First-principles data

otherwise H-passivated Si(001)-(2×1) surface, band of the scissor of NH2 bonded to Ge (one mode per cell) at the reacting site after the step NH3(g) → NH2* + H* (at the two atoms of one dimer (bare Ge and bare Ge)), 2.4 nm² per periodic cell
functional: PBEsol
remark: the product may have lower forms
harmonic wavenumber: 1484 cm-1

CCHCH2CCCHCHC* + O* → CCHCHCCCH2CC* + OH* step on the (211) surface of Ir
functional: optB88-vdW//rev-vdW-DF2
remark: the same calculation in rev-vdW-DF2 missed its lab check
activation barrier from the separately adsorbed reactants: 1.97 eV

regular O site near the interface between amorphous InGaZnO4 and amorphous SiO2 on top of it, model 2, 0.5 Å into the amorphous InGaZnO4 from interface 1, total charge +1, reaction: O-H → H on another O, sought towards the channel's middle
functional: HSE06 + transition-state theory with a kT/h prefactor
remark: one path at one site in one model; an end point may not be fully relaxed; may include a change elsewhere in the stack; not checked against measurements
log10 of the zero-point-corrected reverse rate per second (at 125 °C): 9.0
log10 of the zero-point-corrected reverse rate per second (at 400 °C): 10.9

intermetallic Hf6CoBi2 [P-62m], r2SCAN-relaxed structure
functional: PBEsol + Boltzmann transport with a constant mean free path
remark: the same calculation in r2SCAN missed its lab check; so anisotropic that a polycrystal's value can lie far from the mean
apparent carrier density from the size of the mean Hall coefficient at 295 K: 0.704 ×10²² cm⁻³
Hall mobility at 295 K per nm of mean free path: 4.88 cm²/(V s)

a regular Ga-O bond near the interface of amorphous Al2O3 on amorphous InGa3Zn2O8, 1.3 Å into the amorphous Al2O3 from interface 1, total charge 0, reaction: among the atoms of Ga-O + H2, a step that breaks H-H and forms O-H and Al-H
functional: r2SCAN
remark: one path at one site in one model; a more direct path may be much lower; a higher saddle may be missing; not checked against measurements
energy of the transition state relative to the neutral site alone and H2 in the gas: 2.51 eV

Cu adatom on Ni(2 ML)/Cu(100), pseudomorphic
functional: r2SCAN+rVV10
remark: not checked against measurements; the added element's arrangement is assumed
hopping diffusion barrier in the easiest direction: 0.625 eV
barrier for exchange with a surface atom: 1.029 eV

bcc Ta, Ni_{Ta}
functional: PBEsol
remark: this method missed its lab check
change in formation energy at a hydrostatic volume change of -1.5%: -137 meV
change in formation energy at a hydrostatic volume change of +1.5%: 130 meV
change in formation energy at -2% biaxial strain in the (110) plane: -206 meV
change in formation energy at +2% biaxial strain in the (110) plane: 134 meV
change in formation energy at -1% strain under uniaxial stress along [100]: -26 meV
change in formation energy at +1% strain under uniaxial stress along [100]: 21 meV

the aqueous conversion of [Sn(HPO4)(H2O)3] (seesaw, singlet, ligand bound by 1 phosphoryl O, protonated at phosphoryl O) to [Sn(H2PO4)(OH)(H2O)3] (square pyramidal, singlet, ligand bound by 1 phosphoryl O, protonated at phosphoryl O ×2), balanced by liquid water; ligand, in any protonation state: phosphate
functional: ωB97M-V/SMD//B3LYP-D4 with 12 explicit outer waters and a learned potential's vibrations
remark: not checked against measurements; unsure by about 10 kJ/mol
standard Gibbs energy change at 25 °C: 12.0 kJ/mol

β-Si3N4(0001) covered with NH2 (6.0 nm⁻²) and NH (6.0 nm⁻²), band of the N-H stretch of hydrogen-bonded NH2 bonded to Hf and Si (one mode per cell) at the reacting site after the step N-H* + Hf(OMe)4 → N-Hf(OMe)3* + MeOH, 1.5 nm² per periodic cell
functional: PBEsol
remark: not checked against measurements; the product may have lower forms
infrared intensity (per cell, field normal to the surface): 46 km/mol

gas-phase dissociation WO2(OH)(OtBu)⁻ → WO2(OtBu)⁻ + OH
functional: ωB97M-V//ωB97X-D3(BJ)
remark: not checked against measurements
dissociation energy at 0 K: 4.03 eV

polar o-phase (Pca21) ZrO2 (101) film with 8 layers of metal ions and vacuum on both sides, polar axis c, with 1 × (O²⁻ added on the positive face and O²⁻ taken off on the negative face) per 37 Å² cell
functional: r2SCAN+rVV10
remark: not checked against measurements
mean cation Bader charge in cation layer 7 (counted from the polarization's positive face): 2.66 e
mean cation Bader charge in cation layer 8 (counted from the polarization's positive face): 2.59 e

Mo [Im-3m], He_{i} diffusion
functional: RPBE + harmonic transition-state theory on rescaled r2SCAN geometries and vibrations
remark: not checked against measurements; rough, as the barrier is comparable to kT; most of the impurity would be trapped at vacancies, so a measured diffusivity would be lower
log10 of the diffusivity in m²/s (100 °C): -8.0
log10 of the diffusivity in m²/s (400 °C): -7.6
log10 of the diffusivity in m²/s (800 °C): -7.5
activation energy of diffusion (Arrhenius slope at 400 °C): 0.06 eV
log10 of the diffusion prefactor D0 in m²/s (400 °C): -7.2

reaction NiO(Cp)* → NiO* + (Cp)* on Ni(111)
functional: harmonic transition-state theory on optB88-vdW//rev-vdW-DF2
remark: the same calculation in rev-vdW-DF2 missed its lab check on barriers
log10 of the forward rate constant in s⁻¹ (200 °C): 7.9
log10 of the forward rate constant in s⁻¹ (300 °C): 8.8
log10 of the forward rate constant in s⁻¹ (400 °C): 9.4
log10 of the backward rate constant in s⁻¹ (300 °C, per site at unit coverages): 10.4

GaN (gallium nitride), N_{i}-P_{N}, in the q = +1 charge state
functional: r2SCAN
Bader charge of N (one atom 2.9 Å from the defect's centre): -1.65 e
Bader charge of Ga (one atom 3.0 Å from the defect's centre): 1.61 e
Bader charge of Ga (one atom 3.2 Å from the defect's centre): 1.61 e
Bader charge of Ga (mean over 3 atoms 3.3 Å from the defect's centre): 1.62 e
Bader charge of Ga (mean over 2 atoms 3.4 Å from the defect's centre): 1.60 e
Bader charge of Ga (one atom 3.5 Å from the defect's centre): 1.61 e

SiO2 on Si3N4, N atom (bonded to 1 H at 1.01 Å and 2 Si at 1.71 to 1.75 Å; 5.1 Å from the defect's centre; 2.9 Å into the amorphous Si3N4 from the interface) at an N vacancy (charge 0; spin moment 1 μB; 5.8 Å into the amorphous Si3N4 from the interface) in a stack
functional: HSE06
remark: one small model of the interface; atoms move off their sites
intrinsic-atomic-orbital (IAO) charge of N (ground state): -1.03 e

quartz-type GeO2, N_{O}, charge 0, spin 1/2, about C1 symmetry, nucleus: N with 2 Ge at 1.82 to 1.83 Å, part of the defect and with the most spin
functional: PBEsol on HSE06 geometries
remark: the sign means little, as η is near 1
quadrupole coupling eQVzz/h of ¹⁴N: 4.00 MHz

fluorine-functionalized amorphous Al2O3 at a coverage of 7.2 F/nm², reaction F* + aniline → NHPh* + HF, 1.11 nm² supercell, gas pressure 10 Pa
functional: transition-state theory on HSE06-D3(BJ)//r2SCAN+rVV10
remark: r2SCAN+rVV10 missed its lab check on sticking probabilities; one patch of a glass that a learned potential made; the slab has a lower form
log10 of the reverse rate constant in s⁻¹ (250 °C): 11.8
log10 of the reaction probability per collision (250 °C): -7.0

OH-functionalized amorphous SiO2 at 4.1 OH/nm², etch step (*O)SiF3 + H2S(g) → *OH + SiF3(SH)(g) (H2S breaking the last Si-O back bond; once the site has reacted with 2 HF), initial coordination shell of the reacting Si: 3 F at 1.56, 1.57 and 1.57 Å plus 1 O at 1.60 Å, scissile bond 1.60 Å, supercell area 1.45 nm²
functional: r2SCAN+rVV10
remark: one patch of a glass that a learned potential made; one site of one small amorphous model; the surface is metastable, as it has a lower form
highest occupied level of the slab (before the step, relative to vacuum): -8.19 eV
lowest unoccupied level of the slab (before the step, relative to vacuum): -1.76 eV
highest occupied level of the slab (after the step, with any gaseous product gone, relative to vacuum): -8.16 eV
lowest unoccupied level of the slab (after the step, with any gaseous product gone, relative to vacuum): -1.77 eV

neutral Br atom interacting with a neutral Cs atom in vacuum, zero of energy at infinitely separated atoms, lowest electronic state obtained
functional: scalar-relativistic LDA
remark: not checked against measurements
interaction energy (2.2 Å apart): -0.455 eV
interaction energy (2.4 Å apart): -2.753 eV
interaction energy (2.6 Å apart): -3.884 eV

the reaction cyclo[CH(O)CH2CH2CHCHCH2CH2CH]* → cod* + O* on Ru(0001), cod: 1,5-cyclooctadiene
functional: RPBE//rev-vdW-DF2
remark: not checked against measurements
reaction energy (each species adsorbed separately): -0.89 eV

electron-induced heterolytic dissociation GeH3(SiH3) → GeH3⁻ + SiH3⁺ in the gas phase
functional: r2SCAN-D4//ωB97X-D3(BJ)
remark: not checked against measurements
thermochemical threshold energy at 0 K: 9.69 eV

SiC [F-43m], C knock-on, 184-atom simulation box at 0 K, 4 bonded Si neighbours, knock-on along [0.32 -0.48 1] at 26° to the direction towards one of them, Si atom 1.7 Å forward along the recoil axis and 0.8 Å off it
functional: r2SCAN molecular dynamics
farthest excursion of the struck atom (after a recoil of 11.9 eV): 0.89 Å
farthest excursion of the struck atom (after a recoil of 17.2 eV): 1.40 Å
farthest excursion of the struck atom (after a recoil of 20.6 eV): 1.83 Å
farthest excursion of the struck atom (after a recoil of 24.8 eV): 2.32 Å
farthest excursion of the struck atom (after a recoil of 29.7 eV): 3.23 Å
farthest excursion of the struck atom (after a recoil of 35.7 eV): 4.11 Å

silicon-rich hydrogenated amorphous silicon nitride (SiN:H) with 13% H (modelled as Si52N56H16), reaction Si-N + H2 → Si-H + H-N of one molecule with one Si-N bond, at one 1.75 Å bond picked as typical, with the attacked Si bonded to 4 N, and the leaving N to 3 Si at angles of 125° and 127° to the bond, before the molecule comes
functional: r2SCAN+rVV10
remark: the glass is a bond-switching model
Bader charge of the attacked Si: 3.10 e
Bader charge of the leaving N: -2.33 e

low-density a-InGaZnO4 (ρ = 5.24 g/cm³), O atom (bonded to 1 Ga and 2 Zn at 1.84 to 1.98 Å), quenched, defect-free, sample ID 5
functional: HSE06 on r2SCAN geometries
remark: such values missed their lab check; a learned potential made the glass
quadrupole coupling C_Q of ¹⁷O: 3.45 MHz